Computed values

Q: What does DFT (r2SCAN) give for Cr_Au at the unstable stacking fault along the 1/6[11-2] slip path on (111) in Au (gold) [Fm-3m]?
A: The μ(Cr) at the nearest site to the fault plane is 3.86 μ_B and the magnetic moment of Cr far from the fault is 3.84 μ_B.

Q: What does DFT (r2SCAN) give for Cr diffusion by exchange with a vacancy in Ti2N (dititanium nitride) [P42/mnm] (on Ti's site, paired with a vacancy of Ti)?
A: The magnetic moment of Cr in the lowest-energy state is 2.20 μ_B, the ΔV_rel (ground state) is -5.9 Å³ and the minimum Cr-N distance in the ground state is 2.00 Å.